Calculated properties

r2SCAN+rVV10//rev-vdW-DF2 predicts that the reaction AlH3F* → AlH3* + F* on Ru(0001) (remark: the same calculation in rev-vdW-DF2 missed its lab check) has an activation barrier from the adsorbed reactant of 2.12 eV.